Compound; Space group; System; Theory; Remark; Result
SrZnSi₃; I4mm, #107; -; rev-vdW-DF2; -; density of states within about 0.2 eV of the Fermi energy 0.299 states/eV per atom
SnWPt2S4Se4; C2/m; -; r2SCAN+rVV10; doubtful: the cell and its end members may not have kept one structure; alloy formation enthalpy from the P-3m1 parent compounds SnPtS₂Se₂ and WPtS₂Se₂ -9.212 meV atom⁻¹
TiSeTe; C2/m, #12; cell parameters taken from HfSeTe; optB88-vdW; -; density of states within about 0.2 eV of the Fermi energy 0.397 states/eV per atom
CsPb₂F₅; I4/mmm, #139; uniaxial [100] strain of -1.6%; PET-MAD-S 1.6+D3(BJ) (machine-learned potential); -; V/N 19.0 Å^3/atom
NaAg₂BiBr₃Cl₃; P1, #1; -; rVV10; doubtful: it includes the strain energy of another functional's geometry; alloy formation enthalpy from the R3 parent compounds NaAg₂BiBr₆ and NaAg₂BiCl₆ 3.037 meV atom⁻¹
TiNb₂Si₂C₅; P3m1, #156; -; HSE; without LO-TO splitting; highest phonon wavenumber at q = 0 (without LO–TO splitting) 810 cm-1
yavapaiite-type BaGeP₂O₈; -; -; GGA-PBEsol; -; lowest optical phonon frequency at Γ (imaginary shown as negative) 71.25 cm-1
BaPt3; R-3m; -; r²SCAN; -; bulk resistivity × MFP, c direction 155.3 10⁻¹⁶ Ω m²
Cs₂KRbPt₂C₄; Cm, #8; -; GGA-PBEsol; -; θD^el 198.1 K
Pt3Cd2Cu; P-3m1; on the lattice of Pt3Ag2Cu; OFR2; -; calculated bandgap 0.00 eV
MgIn2SeSTe2; P1; -; r²SCAN; without LO-TO splitting; highest phonon wavenumber at q = 0 (without LO–TO splitting) 315 cm-1
ordered Si₀.₅Ge₀.₅; P-6m2, #187; +2.4% shear, axes [0001] and [11-20]; DD-r2SCANH; -; calculated smallest valence-to-conduction band gap at the same k-point 1.259 eV
HfPtS₃Se; Cm, #8; -; TM; doubtful; hole eff. mass (directional harmonic avg.) 0.468 m₀
Ba₂SrNBi; P4/mmm, #123; -; optPBE-vdW; -; bulk modulus 39 GPa
Na₄CuNCl₂; Immm, #71; -; r²SCAN; -; lowest optical phonon frequency at Γ (imaginary shown as negative) 70.77 cm-1
Lu₂IrNi₃; R-3m, #166; cell parameters taken from Sc₂IrNi₃; LAK; -; density of states within about 0.2 eV of the Fermi energy 0.806 states/eV per atom